Simulation summary

With r²SCAN+rVV10 shifted to the HSE06 gap, we obtain for SiBr4 (P21/c) a direct absorption onset at α = 1 μm⁻¹ of 5.60 eV, a theoretical absorption edge offset above E$_{g}$ of 0.25 eV, a direct absorption onset at α = 10 μm⁻¹ of 5.79 eV, a direct absorption coefficient at 589 nm of 0.00 per μm and an ideal solar cell efficiency η (thickness L = 0.5 μm, direct absorption) of 0.0 %.

Calculations on BrClP$_{2}$Sr$_{4}$ (P2/m) with r²SCAN with spin–orbit coupling yield a valence-band spin splitting of 0.00 meV, a spin-splitting parameter α of the valence band of 0.00 eV Å, a magnitude of the conduction-band spin splitting of 0.00 meV and a conduction-band spin-splitting coefficient α of 0.00 eV Å.